## SiSn (P63mc, #186)
GW (G0W0 from HSE06) results
computed band gap: 1.0 eV